First-principles data

| Crystal | Symmetry | Case | Theory | Result |
|---|---|---|---|---|
| Rb₁₂GaGe₄TaS₁₈ | Cm | - | r²SCAN+rVV10 | net magnetic moment 0.0 μB per atom |
| NaLi₃Hg₂O₄ | Pm | (011) surface | DFT-r2SCAN | surface energy 0.4 J/m² |
| Mn₂IrO₆ | P4̄2₁m | - | r²SCAN+U | density 7.56 g/cm³; energy above competing phases 6 meV/atom; states at Fermi level 0.19 per eV per atom |
| ZnGaON | Pmc21 | - | DFT-r2SCAN | volume 12 Å³ per atom |
| CsBiBr₂ | P4/mmm | - | DFT-r2SCAN | formation energy -1.0 eV per atom |
| MoAu₅P₄ | P4/mmm | - | r²SCAN+rVV10 | volume 18 Å³ per atom |
| takedaite (calcium orthoborate) | - | - | G₀W₀@r²SCAN | calculated least direct gap by G0W0 with spin-orbit coupling 7.93 eV; calculated excess of the least direct gap over the band gap by G0W0 with spin-orbit coupling 0.00 eV |
| Zr₃V₅Bi | Ama2 | - | DFT-r2SCAN | shear modulus 46 GPa; Young's modulus 121 GPa |